First-principles data

[r2SCAN-D4/SMD//B3LYP-D4] Si–Si bond rupture on H₂O attack in aqueous medium (silicon represented by the cluster SiH2(OH)–Si(OH)3), microsolvated by 3 additional waters, in pure water, associative channel (remark: this method missed its lab check): Gibbs free energy of the reactant complex relative to the separated reactants at 25 °C = -3.7 kJ/mol, ΔG‡(TS1) vs. separated reactants (Si–O formation + H transfer, 25 °C) = 76.7 kJ/mol, relative free energy ΔG of the adduct IM1 at 25 °C (separated reactants taken as zero) = 74.3 kJ/mol, G(TS2) − G(separated reactants) for the Si–Si bond-breaking step at 25 °C = 109.9 kJ/mol, G_rel of intermediate 2 after bond scission and attachment of a new group to the center (25 °C, reference: separated reactants) = 79.5 kJ/mol, free energy at 25 °C of the third activated complex (3 hydrogen transfers) with the separated reactants taken as zero = 67.9 kJ/mol
[LAK on r2SCAN+rVV10 geometries] 2H-WS2 (P63/mmc) with V on 4.17% of the W sites (7.7×10²⁰ cm⁻³), bulk layered crystal, periodic array of neutral dopants, at the undoped r2SCAN+rVV10 lattice, no spin-orbit coupling (remark: not checked against measurements): Fermi level position below the valence band maximum of the undoped host at the same hole concentration with a jellium background = 0.437 eV
[r2SCAN+rVV10] MgSiO3 glass, reaction Mg-O + HF → Mg-F + H-O of one molecule with one Mg-O bond, at one 3.05 Å bond picked as typical, with the attacked Mg bonded to 5 O, and the leaving O to 2 Si at angles of 77° and 149° to the bond (remark: a learned potential made the glass; other bonds change too; the attacked bond doesn't fully break; counted from a lower form of the glass): zero-point vibrational energy (ZPVE) correction to the saddle-point energy relative to the free molecule and the gas-free glass = 0.08 eV, ZPE correction to the reaction energy (from the gas-phase molecule and pristine glass) = 0.10 eV
[DFT-HSE06] substitutional N on the O site in amorphous In-Ga-O (In:Ga = 1:5), O site originally coordinated by four Ga atoms at 1.89, 1.93, 2.06 and 2.28 Å (remark: a learned potential made the glass; not checked against measurements, and a related check on crystals missed; the RPA puts such levels lower in energy; one site in one model; includes a lasting rearrangement of the glass): (1+/1−) thermodynamic transition level below the conduction band edge = 1.45 eV
[r2SCAN+rVV10] a free-standing (101) film of 10 cation layers cut from rutile (P42/mnm) TiO2, bare (remark: not checked against measurements): mean nearest-neighbor cation–anion distance in cation layer 1 from the surface (two-face average) = 1.877 angstrom, mean nearest-neighbor cation–anion distance in cation layer 2 from the surface (two-face average) = 1.944 angstrom, mean nearest-neighbor cation–anion distance in cation layer 3 from the surface (two-face average) = 1.953 angstrom, mean nearest-neighbor cation–anion distance in cation layer 4 from the surface (two-face average) = 1.952 angstrom, mean nearest-neighbor cation–anion distance in cation layer 5 from the surface (two-face average) = 1.954 angstrom
[DFT-r2SCAN] silicon-doped tetragonal-phase Hf0.5Zr0.5O2 (P42/nmc), doping level 6.25% of cation sites, epitaxially strained to the (111) plane of the polar phase at 0% biaxial strain, in its own lowest-energy orientation, single Hf15Zr15Si2O64 SQS (remark: the same calculation in r2SCAN+rVV10 missed its lab check; the tetragonal cell is distorted, and is tetragonal only on average): ε_r^S (static, mean) = 37.7, static permittivity normal to the film at fixed strain, with its fourfold axis at about 55° to the film's normal = 37.0, smallest principal value of ε_r^S (static) = 18.8, intermediate principal static dielectric constant at constant strain = 44.1, largest principal static dielectric constant at fixed strain = 50.1
[r2SCAN+rVV10] HCl/SiO2(0001) (α-quartz, 1.4 molecules nm⁻² adsorbed on the clean siloxane-bridged surface), surface unit cell of 1.44 nm² (remark: a rebuilt layer, which a real surface needn't reach; from a provisional projection): mean ICOHP of the intact Si–O back bonds before modification, for surface Si bonded to 1 Cl of the added atoms = -9.12 eV, mean ICOHP of the intact Si–O back bonds after modification, for surface Si bonded to 1 added Cl = -8.81 eV
[DD-r2SCAN] diamond-cubic Ge (Fd-3m), Au on Ge's site, net spin 0 μB at charge -1 and 1 μB at charge -2 (remark: the spin is unsure): generalised configuration coordinate offset ΔQ between the -1 and -2 charge states = 2.22 amu^½ Å, maximum atomic displacement between charge states -1 and -2 = 0.08 angstrom